{"formula": "HfTiZnN", "sg": "Cmcm", "xc": "r²SCAN", "K0 [GPa]": 169}
{"formula": "Ta5Nb2Pt", "sg": "C2/m", "xc": "r²SCAN", "K0 [GPa]": 208}
{"formula": "Cu3Au-type HfRh3", "xc": "r²SCAN", "K0 [GPa]": 240}
{"formula": "As2Se3 (arsenic selenide)", "sg": "Pnma", "xc": "r2SCAN+rVV10", "K0 [GPa]": 25, "experiment": "As2Se3 (amorphous): bulk modulus 14 GPa"}
{"formula": "Y2FeNiAl4", "sg": "Amm2", "xc": "r²SCAN", "K0 [GPa]": 90}
{"formula": "PbBiCu4FeS6", "sg": "Pmc21", "xc": "r²SCAN", "K0 [GPa]": 68}
{"formula": "CaCu2Zn3", "sg": "P6/mmm", "xc": "r²SCAN", "K0 [GPa]": 85}
{"formula": "Fe3Ge", "sg": "Pm-3n", "xc": "r²SCAN", "K0 [GPa]": 163}